Calculated properties

Cu (space group Fm-3m), ruthenium impurity atom on the (100) facet, Ru terrace adatom, non-reconstructed (9 -1 1) slab, steps ∥ [011], 11.4 Å terraces, 7.6 Å of step per adatom by DFT-PBEsol → Δz above the unrelaxed top layer of the terrace 1.49 Å, closest Ru-Cu contact 2.39 Å
Ru(0001) (clean surface), reaction HfCl4 → HfCl3* + Cl* at a full inhibitor layer of diethyl sulfide (bound by Et2S → C2H5S* + C2H5*; 2.5 per nm²), less one molecule per cell,, supercell area of 1.57 nm² by rev-vdW-DF2//r²SCAN+rVV10 (remark: not checked against measurements) → reaction energy from the separated reactants to the adsorbed products -2.53 eV